First-principles data

compound, space group, case, theory, EA [eV]
(010)-oriented Sr3RuC4 surface, "C2/m, monoclinic", film thickness 3.7 Å, DFT-HSE06, 1.5
In2Al2AsSb3, P3m1, "(11-20) surface, 4.4 Å film", DFT (LDA), 3.7